Calculated properties

According to GGA-PBEsol, Ti substituting for Fe in LiLa2FeO6 (R-3) (1 in 4) (remark: not the ground state) has a largest on-site spin moment of 2.219 Bohr magnetons.
According to LDA, Cs₂InCrCl₆ (Fm3̄m) (remark: not the ground state) has a largest on-site spin moment of 3.155 Bohr magnetons.
According to r²SCAN, a neutral La antisite on the Sr site in SrLaTi₂O₆ (I4̄2m) (periodic cell with 40 atoms) has a DOS within ~0.4 eV of EF of 0.333 states/eV per atom.
According to HSE, a neutral Pt antisite on the Ru site (next to 6 Pt and 6 Ru) in Ru₅Pt₃ (Cmm2) (periodic cell with 32 atoms) has a DOS within ~0.4 eV of EF of 0.949 states/eV per atom.
According to GGA-PBEsol, the (110) surface of La2AsTe (P4/mmm) (15.6 Å film) has a WF of 3.02 eV.
According to GGA-PBEsol, the (100) surface of CrCo3 (I4/mmm) (5.2 Å film) (remark: doubtful) has an average distance from each atom to its closest neighbor of 2.400 Å, a separation of the film's two opposite outermost atomic planes of 3.453 Å and a shortest interatomic contact of 2.388 Å.
According to r²SCAN, a neutral vacancy on the Se sublattice in Y₂TeSe (P4mm) (periodic cell with 32 atoms) has a mean radial displacement of the defect's first coordination shell (positive outward) of -0.036 Å and a max. displacement of host atoms of 0.260 Å.
According to r2SCAN+D3(BJ), MoWVReS8 (Cm) has a mass density of 6.098 g/cm3, an average distance from each atom to its closest neighbor of 2.371 Å, a unit cell dimension a of 25.22 Å, a cell length b of 3.140 Å, a unit-cell parameter c of 5.449 Å and an angle β between the conventional lattice vectors a and c of 102.5 degrees.
According to SevenNet-l3i5 (machine-learned potential), the (110) CsFe₂Se₃ surface (Cmcm) (7.4 Å thin film) has a γ_surf of 0.05 J/m^2.
At the GGA-PBEsol level, Mn2TiSe4 (Cm) shows a DOS within ~0.2 eV of EF of 0.549 states/eV per atom, a degree of spin polarisation around EF of -17.72 % and a largest on-site spin moment of 3.588 Bohr magnetons.
According to HSE, MgCdZn2Se3S (Cm) (remark: doubtful: it includes the strain energy of another functional's geometry) has a ΔH_mix relative to MgCdZn₂S₄ (R3m) and MgCdZn₂Se₄ (R3m) of -5.685 meV atom⁻¹.
At the HSE06+D3(BJ) level, a 2D form of Ti₂TeSe₆ (C2/m) (layer count 2) shows an electron affinity (EA) of 4.95 eV.
According to optB88-vdW, the (100) VW₈ surface (I4/mmm) (18.8 Å thin film) has a WF of 3.76 eV.
According to HSE, a neutral Ge-on-Si antisite (site 3 of 9) in SnGe2Si13 (Cm) (32-atom cell) has a calculated widest DOS gap near the Fermi level EF of 0.719 eV and a calculated E_LUMO − E_HOMO of 0.719 eV.
At the OFR2 level, CPb₃ (Pmmn) shows a DOS within ~0.4 eV of EF of 0.453 states/eV per atom.
At the GGA-PBEsol level, the (101) surface of V5RhPt4 (P4/mmm) (10.6 Å film) (remark: doubtful: the cell, or its vacuum, may be too small for this result) shows a γ_surf of 2.90 J/m^2.